Simulation summary

BaSrSnO4 [Cmcm] / MACE-MPA-0 (machine-learned potential) / volume per atom 16.2 Å^3/atom
Ga4AlAs3Sb2 [Imm2] / DFT (r2SCAN) / volume per atom 25.1 Å^3/atom
Nb4Mo8IrRh3 [Cm], (001) in-plane biaxial strain of +3% / DFT (r2SCAN) / N(E) within ~0.4 eV of EF 1.047 states/eV per atom / elastic strain energy 42.20 meV per atom / mean in-plane normal stress in the tension-positive convention 13.39 GPa
Ag5PO4Te [P4/nmm] / DFT (PBEsol) / volume per atom 15.8 Å^3/atom